Simulation summary

isolated Al adatom at the A step of stepped Au(111) (square microfacet) | transition-state theory on PBEsol with r2SCAN+rVV10's prefactor (remark: the same calculation in r2SCAN+rVV10 missed its lab check on barriers; the adatom is metastable, as it's lower once it enters or rearranges the surface; only a scale, as the barrier is under 3 kT) | rate per path of hopping on the terrace (100 °C) 2.5e+11 s⁻¹ | rate per path of hopping on the terrace (250 °C) 5.4e+11 s⁻¹ | rate per path of hopping on the terrace (400 °C) 8.3e+11 s⁻¹
stepped Ag(100) surface with a single Mn adatom at a close-packed step | transition-state theory on PBEsol with r2SCAN+rVV10's prefactor (remark: the same calculation in r2SCAN+rVV10 missed its lab check on barriers) | rate per path of hopping on the terrace (25 °C) 390 s⁻¹ | rate per path of hopping on the terrace (100 °C) 39000 s⁻¹ | rate per path of hopping on the terrace (250 °C) 7.4e+06 s⁻¹ | rate per path of hopping on the terrace (400 °C) 1.4e+08 s⁻¹
Sn/Ru(0001) (single adatom, B step, triangular microfacet) | transition-state theory on PBEsol (remark: the same calculation in r2SCAN+rVV10 missed its lab check on barriers; only a scale, as the barrier is under 3 kT) | rate per path of hopping on the terrace (250 °C) 8.3e+10 s⁻¹ | rate per path of hopping on the terrace (400 °C) 1.6e+11 s⁻¹
Mo/Re(0001) (single adatom, B step, triangular microfacet) | transition-state theory on PBEsol with r2SCAN+rVV10's prefactor (remark: the same calculation in r2SCAN+rVV10 missed its lab check on barriers) | rate per path of hopping on the terrace (25 °C) 3.7e+06 s⁻¹ | rate per path of hopping on the terrace (100 °C) 5.6e+07 s⁻¹ | rate per path of hopping on the terrace (250 °C) 1.2e+09 s⁻¹ | rate per path of hopping on the terrace (400 °C) 6.6e+09 s⁻¹
Ni/Rh(111) (single adatom, B step, triangular microfacet) | transition-state theory on r2SCAN+rVV10 with PBEsol's prefactor (remark: this method missed its lab check on barriers; the slab's magnetism may be an artefact) | rate per path of hopping on the terrace (25 °C) 2.2e+09 s⁻¹ | rate per path of hopping on the terrace (100 °C) 8.9e+09 s⁻¹ | rate per path of hopping on the terrace (250 °C) 4.5e+10 s⁻¹ | rate per path of hopping on the terrace (400 °C) 1.1e+11 s⁻¹
stepped V(110) surface with a single Ru adatom at a close-packed step | transition-state theory on r2SCAN+rVV10 with PBEsol's prefactor (remark: this method missed its lab check on barriers) | rate per path of hopping on the terrace (25 °C) 9.6e+06 s⁻¹ | rate per path of hopping on the terrace (100 °C) 1.1e+08 s⁻¹ | rate per path of hopping on the terrace (250 °C) 1.7e+09 s⁻¹ | rate per path of hopping on the terrace (400 °C) 8.1e+09 s⁻¹
stepped Mo(110) surface with a single In adatom at a close-packed step | transition-state theory on r2SCAN+rVV10 (remark: this method missed its lab check on barriers; the slab's magnetism may be an artefact) | rate per path of hopping on the terrace (25 °C) 3.6e+07 s⁻¹ | rate per path of hopping on the terrace (100 °C) 3.2e+08 s⁻¹ | rate per path of hopping on the terrace (250 °C) 3.8e+09 s⁻¹ | rate per path of hopping on the terrace (400 °C) 1.5e+10 s⁻¹
a single Co adatom at an A step (with a square microfacet) of Pt(111) | transition-state theory on r2SCAN+rVV10 with PBEsol's prefactor (remark: this method missed its lab check on barriers; the slab's magnetism may be an artefact) | rate per path of hopping on the terrace (25 °C) 3.4e+09 s⁻¹ | rate per path of hopping on the terrace (100 °C) 1.3e+10 s⁻¹ | rate per path of hopping on the terrace (250 °C) 6.4e+10 s⁻¹ | rate per path of hopping on the terrace (400 °C) 1.5e+11 s⁻¹